{"compound": "Ag₃CuSe₂", "space_group": "R32", "system": "-1.5% biaxial strain in the (11-20) plane, other dimensions held", "method": "PET-OMAD-S (machine-learned potential)", "E(ε) − E(0) [meV/atom]": 4.918, "mean in-plane stress (negative in compression) [GPa]": -2.730}
{"compound": "MgCd₂Zn₂O₅", "space_group": "Cm", "method": "DFT (LDA)", "theoretical direct band gap [eV]": 0.390}
{"compound": "Lu3Cu3SeS5", "space_group": "P31m", "method": "HISS", "theoretical direct band gap [eV]": 3.462, "hole effective mass (harmonic mean over directions) [m0]": 0.465}
{"compound": "SbSeBr", "space_group": "P3m1", "system": "P3m1 order with 38% unlike pairs", "method": "HSE06+D3(BJ)", "theoretical energy band gap [eV]": 1.21, "lab value": "SbSeBr (Pnma): band gap 1.92 eV (single crystal, photoconductivity spectrum)"}
{"compound": "C₄N₅O₃", "space_group": "P1̄", "system": "at 4.5 GPa", "method": "optB88-vdW", "near-Fermi-level density of states (DOS, window half-width ≈ 0.4 eV) [states/eV per atom]": 0.193}
{"compound": "PtCu₃", "space_group": "Pmm2", "system": "-1% uniaxial strain along [010]", "method": "MEAM (force field)", "remark": "doubtful: it relaxed to a cell whose proportions differ from the given one's by over 8%", "V/N [Å^3/atom]": 12.8}
{"compound": "Y₂InGaAl₃N₇", "space_group": "Cm", "method": "PET-OMat-S+D3(BJ) (machine-learned potential)", "V/N [Å^3/atom]": 13.2}
{"compound": "Sc₂In₂GaN₅", "space_group": "R3m", "method": "PET-OMat-S (machine-learned potential)", "remark": "without LO-TO splitting", "highest optical phonon frequency at Γ [cm^-1]": 612}
{"compound": "RuCo₃Ag", "space_group": "R3m", "method": "DFT (PBEsol)", "net spin moment [μ_B/atom]": 0.94}
{"compound": "Fe4Al", "space_group": "I4/m", "method": "WC", "net spin moment [μ_B/atom]": 1.64}
{"compound": "GaAl₄P₄Bi", "space_group": "R3m", "method": "GFN1-xTB (tight binding)", "V/N [Å^3/atom]": 24.3}
{"compound": "GaInPAs", "space_group": "Ima2", "method": "hybrid DFT (HSE06)", "V/N [Å^3/atom]": 24.3}
{"compound": "SnGe₂O₆", "space_group": "P3̄1m", "method": "rigid-ion Morse (force field)", "elastic modulus C44 [GPa]": 136.3, "isotropic Poisson ratio (VRH)": 0.259, "longitudinal wave velocity of the polycrystalline aggregate [km s⁻¹]": 8.057, "polycrystalline transverse sound velocity [km s⁻¹]": 4.595, "Debye temperature (elastic) [K]": 699.6}
{"compound": "WCu₈", "space_group": "I4/mmm", "system": "on the lattice of WIr8", "method": "vdW-DF-C09", "near-Fermi-level density of states (DOS, window half-width ≈ 0.2 eV) [states/eV per atom]": 0.718}
{"compound": "Co₂PtAl₃", "space_group": "Cmmm", "method": "DFT (PBEsol)", "bulk modulus B_0 [GPa]": 196}
{"compound": "MgCdZnSe₃", "space_group": "Imm2", "method": "DFT (PBEsol)", "remark": "doubtful", "⟨ε_∞⟩": 6.499, "direction-averaged n(0)": 2.549}
{"compound": "FeZn₂", "space_group": "I4/mmm", "system": "spins 120° spiral", "method": "DFT (PBEsol)", "net spin moment [μ_B/atom]": 0.00}
{"compound": "NiVO₄", "space_group": "P2/c", "system": "-0.75% uniaxial strain along [010]", "method": "DFT (r2SCAN)", "maximum first-shell Ni–neighbour separation r_max [angstrom]": 1.957, "strain averaged over the two transverse directions [%]": 0.235}
{"compound": "Sr₂IrInO₆", "space_group": "C2/m", "method": "MACE-MPA-0 (machine-learned potential)", "bulk modulus B_0 [GPa]": 134}
{"compound": "BaMnCO3F2", "space_group": "P63/m", "system": "spins ferromagnetic", "method": "DFT (r2SCAN)", "net spin moment [μ_B/atom]": 0.62}
{"compound": "LuVN₂", "space_group": "P6₃/mmc", "system": "on the lattice of LuNbN2", "method": "PET-OMAD-S (machine-learned potential)", "bulk modulus B_0 [GPa]": 158}
{"compound": "HfZr₃Ti₄Ge₄", "space_group": "Amm2", "system": "-2.4% biaxial strain in the (010) plane", "method": "DFT (r2SCAN)", "V/N [Å^3/atom]": 17.4}
{"compound": "Ca4Cd2As2BiSb", "space_group": "Cm", "system": "on the lattice of Ca4Mg2As2BiSb", "method": "PBE0", "theoretical energy band gap [eV]": 1.66}
{"compound": "SnTe2", "space_group": "P63/mmc", "method": "r2SCAN+rVV10", "V/N [Å^3/atom]": 31.0}